Computed values

At the GGA-PBEsol level, HgCuO2(010) (C2/m, monoclinic) (t_film = 6.0 Å) shows an IP of 5.33 eV.
According to LDA, the Ta_Cu defect (site 2 of 2) in ZnCu2GeTe4 (I-4, tetragonal) (site fraction 1/8) (remark: doubtful: it includes the strain energy of another functional's geometry) has a substitution energy E_sub of 2.12 eV.
At the HSE06 level, the neutral B_i defect in Al8Cu4U (I4/mmm, tetragonal) (26-atom supercell) shows a density of states within about 0.4 eV of the Fermi energy of 0.283 states/eV per atom, an electron spin polarization in an energy window around EF of 7.08 %, a net spin magnetic moment per cell of 3.987 μB and a largest on-site spin moment of 1.754 μB.
At the GGA-PBEsol level, the Bi_Si defect (next to 3 Ge, 2 Si and 5 W) in ordered WGe0.75Si1.25 (Amm2, orthorhombic) (site fraction 1/15) shows a density of states within about 0.4 eV of the Fermi energy of 0.204 states/eV per atom.